Ca3Pt4Zn4 (space group Immm, no. 71) / r2SCAN / (ρλ)_max (worst transport axis): 22.2 ×10⁻¹⁶ Ω m²
C10H18CoN2O8 (space group P2_1/c, no. 14) / r²SCAN+rVV10 / mean N Bader volume: 12.1 Å³ / mean H Bader volume: 5.1 Å³ / mean Co Bader volume: 9.2 Å³ / mean C Bader volume: 8.5 Å³ / mean O Bader volume: 15.9 Å³
Ba3Al2Bi4 (space group C2/c) / r²SCAN+rVV10 / hole effective mass at 27° from the c* axis: 0.097 m_e / effective hole mass mh parallel to [10−1]: 0.86 m_e / effective hole mass parallel to b: 1.0 m_e
NaTl3Pu2Se6 (space group C2/m, no. 12) / r²SCAN+rVV10 / mean Na Bader volume: 9.7 Å³ / mean Tl Bader volume: 30.5 Å³ / mean Pu Bader volume: 20.2 Å³ / mean Se Bader volume: 33.9 Å³